Ti$_{12}$AgZn$_3$ (P4/mmm, #123), Ga substituting for Zn (Ga$_{\mathrm{Zn}}$) (site 1 of 2), 1-in-6 replacement | HISS | electronic density of states near the Fermi level (within about 0.4 eV): 0.810 states/eV per atom
La$_2$Sb(001) surface (Pnma, #62), 10.5 Å slab | GGA-PBEsol | surface formation energy: 0.93 J/m2
Li2MnSiO4 (Pmn21), neutral O vacancy (site 3 of 3), 32-atom cell | HSE | computed max. energy gap near E$_F$: 3.933 eV | computed ε(lowest unoccupied) − ε(highest occupied): 3.933 eV | net spin magnetization integrated over the cell: 20 μ_B | highest spin magnetic moment among all atomic sites: 4.310 μ_B
Ag4Al7 (C2/m), (001) surface, 6.6 Å film | HSE | computed bandgap energy: 0.00 eV
Nb$_6$MnAl (Pm-3, #200), neutral Mn-on-Al antisite defect (Mn$_{\mathrm{Al}}$), supercell of 32 atoms | GGA-PBEsol | electronic density of states near the Fermi level (within about 0.4 eV): 0.879 states/eV per atom
La$_3$Ru$_2$Cu$_4$(010) surface (C2/m, #12), 4.2 Å slab | HSE (remark: doubtful: it includes the strain energy of another functional's geometry) | surface formation energy: 0.93 J/m2
CdZn$_3$Se$_2$Te$_2$ (P3m1, #156) | SevenNet-0 (machine-learned potential) | frequency of the lowest Γ-point optical mode (negative values denote imaginary frequencies): 28.94 cm⁻¹
La$_3$GdCd$_{12}$ (P-6m2, #187) | HSE | computed bandgap energy: 0.00 eV
FrInO$_2$ (I-42d, #122), neutral O-site vacancy (V$_{\mathrm{O}}$), supercell of 32 atoms | r²SCAN | average nearest-neighbor outward relaxation at the defect site: -0.340 Å | largest displacement magnitude among host-lattice atoms: 0.485 Å
Na$_2$PbMnCl$_6$ (R3, #146), Cr substituting for Mn (Cr$_{\mathrm{Mn}}$), 1-in-4 replacement | HSE | net spin magnetization integrated over the cell: 19 μ_B | highest spin magnetic moment among all atomic sites: 4.575 μ_B
InGaSSe2 (R3m) | DFT-LDA | computed direct gap E$_g$,dir: 0.385 eV
Pb4GeSe5 (I4), (110) surface, 13.4 Å film | DFT-LDA | VBM depth below vacuum: 4.76 eV